## 3C-CSi, pair made of phosphorus incorporated on the silicon sublattice and aluminum incorporated on the silicon sublattice, 3C polytype, charge 0, Cs symmetry, atom: the defect's P, with 4 C as neighbours
HSE06 at r2SCAN's lattice results
ω_E (stiffest axis, all other atoms clamped): 545 cm-1

## wurtzite AlN (P63mc), B on Al's site next to Be on Al's site, charge 0, C1 symmetry, atom: the defect's B, with 4 N as neighbours
r²SCAN results
ω_E (stiffest axis, all other atoms clamped): 696 cm-1
Einstein wavenumber along the intermediate principal axis (all other atoms fixed): 638 cm-1
single-atom vibrational frequency in the softest direction with all other atoms frozen: 559 cm-1

## wurtzite GaN (P6_3mc), pair made of an interstitial fluorine atom and beryllium incorporated on the gallium sublattice, charge -1, Cs symmetry, atom: the defect's F, with 1 Be, 3 N and 4 Ga as neighbours
r²SCAN results
ω_E (stiffest axis, all other atoms clamped): 556 cm-1
Einstein wavenumber along the intermediate principal axis (all other atoms fixed): 298 cm-1
single-atom vibrational frequency in the softest direction with all other atoms frozen: 275 cm-1

## cubic diamond (C), pair made of nitrogen on a lattice site and germanium on a lattice site, charge 0, Cs symmetry, atom: the defect's N, with 2 C and 1 Ge as neighbours
PBEsol at r2SCAN's lattice results
ω_E (stiffest axis, all other atoms clamped): 1029 cm-1

## cubic BN, pair made of carbon incorporated on the nitrogen sublattice and carbon incorporated on the boron sublattice, charge 0, C3v symmetry, atom: the other of the defect's two C, with 1 C and 3 N as neighbours
r²SCAN results
ω_E (stiffest axis, all other atoms clamped): 1021 cm-1
Einstein wavenumber along the intermediate principal axis (all other atoms fixed): 898 cm-1
single-atom vibrational frequency in the softest direction with all other atoms frozen: 891 cm-1